Simulation summary

- TiRhCuIn [F-43m, no. 216]: r2SCAN G 38.3 GPa, E 106 GPa, ν 0.39, mass density 8.91 g/cm³, inverse volume compressibility 162 GPa, universal anisotropy 1.8
- Co3(SeO3)3·H2O [P-1, no. 2]: r2SCAN+U G 22.7 GPa, E 57.6 GPa, ν 0.27, mass density 4.15 g/cm³, inverse volume compressibility 38.2 GPa, universal anisotropy 0.63
- TlCu2O2(SeO4)2 [C2/m, no. 12]: r2SCAN G 15.4 GPa, E 38.1 GPa, ν 0.23, mass density 4.81 g/cm³, inverse volume compressibility 21.6 GPa, universal anisotropy 1.1
- MgCo6Ga5 [Immm, no. 71]: r2SCAN G 96.7 GPa, E 238 GPa, ν 0.23, mass density 8.43 g/cm³, inverse volume compressibility 147 GPa, universal anisotropy 0.36
- Fe2CoGa [P4/mmm, no. 123]: r2SCAN G 73.9 GPa, E 192 GPa, ν 0.30, mass density 8.30 g/cm³, inverse volume compressibility 158 GPa, universal anisotropy 2.2
- WCr2Ni9 [P4/mmm, no. 123]: r2SCAN G 101 GPa, E 262 GPa, ν 0.29, mass density 9.99 g/cm³, inverse volume compressibility 211 GPa, universal anisotropy 0.69
- WMoCr2 [P4/mmm, no. 123]: r2SCAN G 132 GPa, E 340 GPa, ν 0.28, mass density 11.7 g/cm³, inverse volume compressibility 262 GPa, universal anisotropy 0.28
- Ta2Mn3Co [R-3m]: r2SCAN G 128 GPa, E 313 GPa, ν 0.22, mass density 11.8 g/cm³, inverse volume compressibility 185 GPa, universal anisotropy 0.11